Simulation summary

hybrid DFT (HSE06) gives rhombohedral Hg4MgS4Se (R3m, rhombohedral) a calculated E_gap of 0.74 eV.

DFT (r2SCAN) gives monoclinic Al4Se3S2 (C2/m, monoclinic) (remark: without LO-TO splitting) a highest-frequency Γ mode without LO–TO splitting of 365 cm-1.

HISS gives NbWRu6Si4 (I4/mmm) a calculated E_gap of 0.00 eV.

DFT (r2SCAN) gives KRbRuSe2Cl4 (I-4m2) (remark: without LO-TO splitting) a highest-frequency Γ mode without LO–TO splitting of 343 cm-1.

As measured, CuGaS2 (chalcopyrite, I-42d) has a bulk modulus of 96 GPa. DFT (r2SCAN) predicts that monoclinic CuGaS2 (Cc, monoclinic) has a bulk elastic modulus of 86 GPa.

BEEF-vdW gives tetragonal TiMo5Pt2 (P-4m2, tetragonal) a D(E) averaged from about 0.2 eV below to about 0.2 eV above EF of 1.150 states/eV per atom.

DFT-PBEsol gives Rb2AgTlI4 (P2/m) (on the lattice of Rb2KTlI4) a calculated smallest direct gap of 2.741 eV.

PET-OMAD-S (machine-learned potential) predicts that tetragonal BaPd2Ag4 (I4/mmm, tetragonal) has a bulk elastic modulus of 93 GPa.

WC predicts that monoclinic HgZn2SSe2 (Cm, monoclinic) (remark: doubtful: it includes the strain energy of another functional's geometry) has a formation energy per atom of -0.54 eV per atom.

HSE03 predicts that CsCuTe (P63/mmc) has a calculated E_gap of 1.30 eV.

DFT-PBEsol predicts that trigonal In3PSb2 (P3m1, trigonal) (remark: without LO-TO splitting) has a highest-frequency Γ mode without LO–TO splitting of 292 cm-1.

WC predicts that SrCaPt3Zn (R3m) (at 15 GPa) has a D(E) averaged from about 0.2 eV below to about 0.2 eV above EF of 0.251 states/eV per atom.